the dissociation of adsorbed CH3C(O)2CHC(CH2)O into adsorbed CH3C(O)2CHC(CH)O and H on Mo(110) was studied in rev-vdW-DF2 (remark: this method missed its lab check), where its energy barrier for the surface reaction from the adsorbed initial state equals 0.72 eV. A Ge substitutional on Al complexed with interstitial H in alpha-Al2O3 (space group R-3c) (charge -1, spin 1/2, about C3 symmetry, nucleus: H with 1 Ge at 1.48 Å and 1 Al at 1.84 Å, part of the defect, 1.48 Å from the atom with the most spin) was studied in PBEsol on HSE06 geometries, where its ¹H Fermi contact coupling equals 151 MHz, its electron–nuclear dipolar coupling A_dip of ¹H (A∥ = A_iso + 2A_dip) equals 2.93 MHz and its net spin within the atom's Voronoi cell equals 0.070 electrons. Within DD-PBE0, O interstitial in amorphous Ga-Zn-O (Ga:Zn = 1:1) (at a site where it rests at charge 0 as a peroxide ion, with O bonded to Zn at 2.10 Å, Ga at 2.25 Å, Ga at 2.27 Å, Zn at 2.34 Å, and O bonded to Zn at 1.98 Å, Zn at 2.06 Å, Zn at 2.06 Å) (remark: a learned potential made the glass; not checked against measurements, and a related check on crystals missed; one site in one model) is found to have a (0/-2) thermodynamic transition level below the conduction band edge of 2.07 eV and a (0/-2) thermodynamic transition level above the valence band edge of 2.16 eV. Within vdW-DF2, Hf(NMe2)4 on the clean W(110) surface (coverage 0.88 per nm², intact) (remark: the same calculation in r2SCAN+rVV10 missed its lab check; at best metastable, as a reacted form is lower in r2SCAN+rVV10) is found to have an adsorption energy, defined as E(adsorbate/surface) − E(surface) − E(free adsorbate) of -1.83 eV. the gas-phase reaction BH3(py) → BH3 + pyridine (py: pyridine) was studied in ωB97M-V//PBE0-D3(BJ) (remark: this method missed its lab check), where its BDE_298 equals 136.6 kJ mol⁻¹, its G(products) − G(reactants) at 298 K and 1 bar equals 95 kJ mol⁻¹, its G(products) − G(reactants) at 500 K and 1 bar equals 66 kJ mol⁻¹ and its G(products) − G(reactants) at 700 K and 1 bar equals 37 kJ mol⁻¹. The 11 non-hydroxyl O atoms (those within 4 Å of the defect) at interstitial H (charge -1; as a hydroxyl; nearest metals Zn at 2.2 Å, Zn at 2.4 Å, In at 2.6 Å, In at 2.6 Å and In at 2.7 Å) in a-InZnO (In:Zn = 1:1) was studied in r2SCAN (remark: not checked against measurements; a learned potential made the glass; metals trap two of the electrons, and in HSE06 such forms are almost never as stable as charge +1; includes a lasting rearrangement of the glass; without the cell's charged background, about 0.2 eV higher per unit of positive charge), where its mean O 1s ΔBE (initial state, same atoms, defective minus defect-free) equals -0.19 eV. Within r²SCAN ΔSCF on r²SCAN+rVV10 geometries, an N atom (in C8H21HfN2O; bonded to 2 C and Hf, and to Hf of the surface) of the adsorbed product of the step O-Hf(NEt2)3* + H2O → O-Hf(NEt2)2(OH)* + HNEt2 (earlier: Hf(NEt2)4 binds at O-H and loses NEt2 as HNEt2) on surface-hydroxylated m-HfO2(-111) (2.3 OH_t and 2.3 OH_br per nm²) (coverage 0.76 per nm²) (remark: its lab check passed, but had no case like this; the product may have lower forms) is found to have a N 1s core ionization energy (relative to the vacuum level of the surface with no adsorbate, calibrated using one experimental peak) of 403.01 eV. Within RPBE//rev-vdW-DF2, the CO adlayer on the Mo/N-terminated β-Mo2N(001) surface (1.08 nm² cell) (remark: not checked against measurements) is found to have a mean energy of adsorption per adsorbed species at 13.0 nm⁻² (more negative = stronger binding, zero = unbound) of -0.63 eV. magnesium at the coincidence-lattice interface between the (110) face of Mo and the (0001) face of Ru (one solute atom per 1.05 nm², matched at 15:16 surface cells, rotated by 24.7°, Ru strained by 3% and 0.9%) was studied in PBEsol (remark: the same calculation in r2SCAN missed its lab check; an idealized interface, with no sites tried inside the Ru), where its ΔW_sep per solute atom (Rice-Wang), solute on the Ru fracture surface, negative for embrittlement equals -1.32 eV. Within PBEsol, interstitial N in alpha-quartz GeO2 (space group P3121) (in the lowest form on its migration path) (remark: a rival form or path lies close; not checked against measurements) is found to have a P_min (q = -1, EF at VBM), lowest principal value of the elastic dipole tensor Pij (P > 0 for expansion) of -4.8 eV, an intermediate principal value of the elastic dipole tensor (positive = expansive) for charge state -1, Fermi level at the VBM of 3.6 eV and a highest principal component of the elastic dipole tensor, P_max (charge state -1, Fermi level at the valence band maximum, positive for expansion of the host) of 4.0 eV. Within r2SCAN, a freestanding [110]-oriented nanowire, 1.03 nm in diameter, of Ag (space group Fm-3m) (14 atoms per repeat) (remark: this method missed its lab check on elements' work functions) is found to have a work function Φ of 4.18 eV. the gas-phase ion-pair formation e⁻ + RhF4 → RhF3⁺ + F⁻ + e⁻ was studied in CCSD(T)//ωB97X-D3(BJ) (remark: not checked against measurements; a ground state's spin is unsure), where its thermochemical onset at 0 K equals 10.90 eV. ML GeSe (structure type: SnS) (at +4% biaxial strain, in a form with no polar shift, on the polar form's lattice) was studied in LDA (remark: not checked against measurements), where its energy relative to the polar phase equals 97.10 meV per 4-atom cell. Within r²SCAN ΔSCF on HSE06 geometries, a Si atom (bonded to 4 Si at 2.34 to 2.37 Å; 1.5 Å into the Si from the interface) in a stack of SiO2/Si(111) interface (remark: atoms' shifts narrowly missed their lab check; one small model of the interface; the frozen core made Si's shifts 12% too large in test molecules) is found to have a ΔBE(Si 2p) vs. the mean in the Si interior of -0.22 eV. The reaction Si-CH3 + H2 → Si-H + CH4 of one molecule with one Si-CH3 bond in organosilicate glass (SiCOH) with two methyl groups to three Si (modelled as Si27C18O45H54) (at one 1.84 Å bond picked for a low transition state, with the attacked Si bonded to 3 O and 1 C, and the leaving C to 3 H and 1 Si at angles of 110°, 111° and 112° to the bond) was studied in r²SCAN+rVV10 (remark: the glass is a bond-switching model; other bonds change too), where its change in zero-point energy from the isolated gas molecule and empty glass to the transition state equals 0.13 eV. Interstitial Ta in 3R-MoS2 (space group R3m) (in the growth that favours it most, with chemical potentials relative to the elements of -0.97 eV for Ta) was studied in r²SCAN+rVV10 with HSE06 band edges (remark: a lower state may be missing; not checked against measurements), where its formation energy at the VBM for charge state +2 equals 2.30 eV, its formation energy at the VBM for charge state +1 equals 2.94 eV, its formation energy at the VBM for charge state 0 equals 4.22 eV and its formation energy with the Fermi level at midgap equals 3.65 eV.